Simulation summary

Crystal & Symmetry & System & Functional & Remark & Result \\
\hline
LaAgSb2 & P4/nmm & neutral Ag vacancy, 32-atom cell, from the pure elements & vdW-DF2 & doubtful: it includes the strain energy of another functional's geometry & formation energy E$_f$ 0.12 eV \\
InGaPAs & P3m1, No. 156 & (11-20)-oriented surface, film 8.1 angstroms in thickness & HSE06+D3(BJ) & - & theoretical band gap E$_g$ 2.11 eV \\